Simulation summary

Formula; Symmetry; Case; Theory; Remark; Surface energy [J/m²]
CsCl-type CaPd; -; (110) face, 9.8-Å-thick slab; GGA-PBEsol; -; 0.80
YIrPtSi2; P4/nmm; (100) surface, 4.1 Å film; r2SCAN meta-GGA; -; 1.84
Mn2FeAs; F-43m, No. 216; (110) face, 4.0-Å-thick slab; r2SCAN meta-GGA; doubtful: it includes the strain energy of another functional's geometry; 0.89
HfTiTa2Ge2; I4mm; (100) surface, 3.8 Å film; HSE06 hybrid DFT; doubtful: it includes the strain energy of another functional's geometry; 2.38
SrRuPb2O6; P21/c, No. 14; (001) face, 12.4-Å-thick slab; GGA-PBEsol; -; 0.59
Nb3V; Fm-3m; (110) surface, 9.1 Å film; optB88-vdW; doubtful: it includes the strain energy of another functional's geometry; 2.31
Ca2SnS4; Pbam, No. 55; (100) face, 17.6-Å-thick slab; HSE06 hybrid DFT; -; 0.86
TiMo; Pmmn, No. 59; (010) face, 6.7-Å-thick slab; BLYP; doubtful: it includes the strain energy of another functional's geometry; 1.93